Simulation summary

compound; symmetry; case; method; remark; ¹³⁹La Fermi contact hyperfine coupling [MHz]; anisotropic ¹³⁹La hyperfine coupling constant b (A∥ = a + 2b) [MHz]
hexagonal La₂O₃; -; pair made of yttrium at the lanthanum position and an oxygen-site vacancy, charge +1, spin 1/2, on the O site with 6 La at a mean 2.73 Å, about Cs symmetry, nucleus: La with 7 O at 2.35 to 2.74 Å, 7.33 Å from the atom with the most spin; DD-PBE0 on HSE06 geometries; the isotropic part lacks core polarization; 11.6; 0.20
monoclinic HfO₂; -; pair made of lanthanum at the hafnium position and tungsten at the hafnium position, charge -2, spin 3/2, about C1 symmetry, nucleus: La with 7 O at 2.24 to 2.48 Å, part of the defect, 3.83 Å from the atom with the most spin; PBEsol on HSE06 geometries; "hardly checked against measurements for such a metal; the isotropic part lacks core polarization"; 4.18; -0.57
monoclinic ZrO₂; P2₁/c, #14; pair made of lanthanum at the zirconium position and silicon at the zirconium position, charge 0, spin 1/2, about C1 symmetry, nucleus: La with 8 O at 2.22 to 2.94 Å, part of the defect, 4.59 Å from the atom with the most spin; hybrid DFT (HSE06); "a lower, rearranged state exists; the isotropic part lacks core polarization"; 20.9; 9.17
ordered Hf₀.₅Zr₀.₅O₂; Pc, #7; pair made of lanthanum at the hafnium position and tungsten at the hafnium position, polar orthorhombic phase, Hf and Zr in alternate (001) planes, charge -2, spin 3/2, about C1 symmetry, nucleus: La with 8 O at 2.23 to 3.00 Å, part of the defect, 3.44 Å from the atom with the most spin; PBEsol on HSE06 geometries; "hardly checked against measurements for such a metal; the isotropic part lacks core polarization"; -0.07; -0.13